Cd2GeSiAs4 in I-4, #82, at 3 GPa | LDA | calculated minimum direct band gap: 0.482 eV